Calculated properties

RPBE predicts that the (11$\bar{2}$1) facet of HfOsP (hafnium osmium phosphide) (P$\bar{6}$2m) has a ΔE_N (RPBE) of -0.84 eV.